First-principles data

- MoS4Ta (space group P-6m2), under biaxial strain of +2% in the (0001) plane, other dimensions fixed: optB88-vdW mean density of states in a window of roughly ±0.2 eV centred on EF 0.410 states/eV per atom
- B2CoNi (space group P21/m), [001] axis strained uniaxially by -2.4%: GGA-PBEsol (remark: doubtful: the average over energy may be far from the value at the Fermi level itself, and can even change the other way) mean density of states in a window of roughly ±0.2 eV centred on EF 0.457 states/eV per atom